Within r2SCAN+rVV10, a free-standing (111) film of 8 cation layers cut from non-polar orthorhombic (Pbcn) Hf0.5Zr0.5O2 (indexed on a 4.9 × 5.7 × 5.2 Å cell, Hf and Zr in alternate planes, bare) (remark: not checked against measurements; it may have no barrier to the lower form; only metastable; the k-mesh can miss a band edge) is found to have an electron affinity E_ea of the termination with the higher vacuum energy, using the bulk conduction band edge of 2.69 eV and an electron affinity χ of the lower-E_vac face, referenced to the bulk conduction band minimum of 2.44 eV.